Computed values

cubic FeF3 (Pm-3m) was studied in r2SCAN+U, where its magnetic moment equals 0.00 μB/atom.

trigonal YTmO2Cl2 (P3m1) was studied in r2SCAN+D4 (remark: 4f moments left out), where its magnetic moment equals 0.00 μB/atom.

Within r²SCAN, rhombohedral Hf7Sc8ZnN16 (R-3m) is found to have a magnetic moment of 0.00 μB/atom.

rhombohedral FeYO3 (R3c) was studied in r2SCAN+U, where its magnetic moment equals 0.00 μB/atom.